Simulation summary

spinel MgCr2O4 (temperature: 600) was studied in r²SCAN+U, where its share of the heat-carrying phonons' scattering that is by four-phonon collisions at 600 K by the Boltzmann equation in r2SCAN+U equals 6.8 % and its free path beyond which half of the heat is carried at 600 K by the Boltzmann equation in r2SCAN+U equals 87.7 nm.